Computed values

When the reaction Ga* + 3 F* + HI(g) → Ga vacancy + GaF2I(g) + HF(g) at a top Ga atom (originally bonded to 3 F and 2 O) on fluorinated β-Ga2O3(010), with 11.6 F per nm² (1.37 nm² cell) is calculated with rev-vdW-DF2//r²SCAN+rVV10 (remark: r2SCAN+rVV10 missed its lab check on which materials etch; the surface is metastable, as it has a lower form), the overall reaction energy per atom removed is 3.35 eV.
When the reaction Ru(cyclo[CCHCHCHCH])(Cp)* → Ru(Cp)* + cyclo[CCHCHCHCH]* on Ru/Si-terminated CsCl-type RuSi(110) is calculated with rev-vdW-DF2 (remark: the saddle has no imaginary mode on a rigid slab; the barrier may be too low, as DFT didn't follow the whole path), the Ru-C distance in the transition state (breaking bond) is 3.26 Å, the net Bader charge on the adsorbate in the transition state is -0.84 e and the zero-point correction to the forward barrier is -0.03 eV.
When SiClOC(CH3)(CHC(CH3)(O)) on the Co/Si-terminated CoSi2(110) surface is calculated with rev-vdW-DF2, the longest C-O bond length within the adsorbate is 1.45 Å, the O-Si bond length within the adsorbate is 1.66 Å and the Si-Cl bond length within the adsorbate is 2.07 Å.
We ran r²SCAN+rVV10//rev-vdW-DF2 on Ru(CH2C(CH)CH2)* on Ru(10-11) (remark: the same calculation in rev-vdW-DF2 missed its lab check) and found that its formation energy (against Ru(s), CH4(g) and H2(g)) is 3.58 eV.
We ran rev-vdW-DF2 on the MoOCl4/cubic TaN(100) adsorption system (bare surface, distorted) (not dissociated, surface concentration 0.65E14 cm-2) (remark: partly dissociated, with a bond stretched by over 18%; the thin slab distorts; the surface is metastable, as it has a lower form; at best metastable, as a reacted form is lower in r2SCAN+rVV10) and found that its shortest bond from adsorbate O to surface Ta is 1.87 Å.
We ran LAK on r²SCAN geometries on an H atom (neighbours In at 1.85 Å (which has 4 O), In at 2.08 Å (5 O); nearest O at 2.56 and 2.76 Å) at an O vacancy holding one H (charge +1; as H on metal; the missing O was bonded to 4 In; nearest metals In at 2.0 Å, In at 2.3 Å, In at 2.6 Å, In at 2.7 Å and Ga at 3.4 Å) in non-crystalline In–Ga–Zn oxide with [In]:[Ga]:[Zn] = 10:1:1 (remark: such values missed their lab check, which had only other elements; a learned potential made the glass) and found that its quadrupole coupling C_Q of ²H is 0.053 MHz and its field-gradient asymmetry η is 0.17.
We ran RPBE//r²SCAN+rVV10 on the reaction O-SiCl3* + H → O-SiCl2* + HCl (ligand's removal by a hydrogen atom; following O-H* + SiCl4 → O-SiCl3* + HCl; the grafted Si is bonded to one O of the surface) on α-cristobalite SiO2(101) with 4.9 single silanols per nm² (1.63 nm² cell) (remark: not checked against measurements) and found that its adsorption energy before reaction (negative if bound) is 0.07 eV, its reaction energy (from the separated reactants to the separated products) is -0.07 eV, its reaction energy (from the separated reactants to the adsorbed products, before desorption) is 0.02 eV and its desorption energy of the gaseous product is -0.09 eV.
When a Cl atom (in C3H7Cl2Si; bonded to Si; one of 2 alike) of reacted Si(nPr)Cl3 (split into C3H7Cl2Si (on O) and Cl (with no bond to the surface)) on a-Al2O3 with OH coverage of 7.2 nm⁻² (surface concentration Γ = 0.90 nm⁻²) is calculated with r²SCAN on r²SCAN+rVV10 geometries (remark: one small patch, and a learned potential made the glass; the surface is metastable, as it has a lower form; other products may be lower), the Bader charge of Cl (ground state) is -0.76 e, the Bader charge of Cl (with the core hole, counting its charge) is 0.02 e and the adsorbate's gain of Bader electrons with the core hole (which overstates the charge transfer) is 0.08.
We ran HSE06 on r²SCAN geometries on an O atom (bonded to 3 In and 1 Ga; 2.40 Å from the defect) at interstitial H (charge -1; as H on metal; nearest metals In at 1.9 Å, In at 2.0 Å, In at 2.4 Å, Ga at 2.7 Å and Ga at 3.2 Å) in amorphous InGaO_x (In/Ga = 2/1) (remark: such values missed their lab check; a learned potential made the glass; usually not the lowest form at this charge) and found that its quadrupole coupling C_Q of ¹⁷O is -2.09 MHz.
When gaseous RhMe(CO)3 (name: tricarbonyl(methyl)rhodium) is calculated with ωB97X-D3(BJ), the Hirshfeld charge on the Rh atom is 0.18 e, the Hirshfeld charge on the methyl ligand is -0.20 e, the least positive Hirshfeld charge on one carbonyl ligand is -0.04 e and the most positive Hirshfeld charge on one carbonyl ligand is 0.03 e.
We ran r²SCAN on HSE06 geometries on a nearest-neighbor N_C–V_C pair in carbon (C) (Fd-3m) (charge -2, spin 1/2, about Cs symmetry, nucleus: C with 4 C at 1.53 to 1.55 Å, 2.45 Å from the atom with the most spin, mean of 2 alike, the higher in isotropic coupling's size of 2 such) (remark: in a test radical the isotropic part was over 25% off the all-electron value) and found that its isotropic ¹³C hyperfine coupling a is 23.3 MHz and its axial ¹³C hyperfine coupling b (A∥ = a + 2b) is 2.68 MHz.
When the reaction GaCl3(g) → GaCl2* + Cl* (dissociative adsorption) at two neighbouring top atoms (bare Si and bare Si) on otherwise hydrogen-terminated Si(111) surface (1.15 nm² simulation cell) is calculated with r²SCAN+rVV10, the length of the new Ga-Si bond in the product is 2.37 Å and the length of the new Cl-Si bond in the product is 2.11 Å.
When shear displacement of 1/6[11-2] across the (111) slip plane in aluminum (Al) (Fm-3m) (3% compressive strain normal to the plane, including the work done against the constant normal stress) is calculated with PBEsol on r²SCAN geometries (remark: not checked against measurements), the unstable stacking fault energy (relaxed only along the normal) is 220 mJ/m² and the fault energy after the whole slip (relaxed only along the normal) is 154 mJ/m².
When AlH2(N(CH3)3) on the Al-termination of Al3Ti(110) is calculated with rev-vdW-DF2 (remark: this method missed its lab check), the formation energy (against Al(s), CH4(g), NH3(g) and H2(g)) is 1.14 eV.
We ran PBEsol on r²SCAN+rVV10 geometries on a substrate-free HfO2 film with a thickness of 6 cation layers, cut parallel to the (100) plane of the polar Pca21 crystal (polar axis along c, 3 H2O adsorbed on each surface per 25 Å² cell) (remark: not checked against measurements; some molecules are loosely bound and turn easily; sensitive to the arrangement of H) and found that its magnitude of the difference between its faces' vacuum levels is 0.03 eV.
When one CO molecule in amorphous silicon oxycarbide with 9% C and no H (modelled as Si42C10O64) (at one cell's lowest site, centred 3.07 Å from the nearest atom of the undisturbed glass, closest contact C to O 2.94 Å) is calculated with r²SCAN+rVV10 (remark: not checked against measurements; the glass is a bond-switching model; for the intact gas, which may also react with the glass), the solution energy (from the free gas, negative if bound) is -0.33 eV and the zero-point correction to the solution energy is 0.03 eV.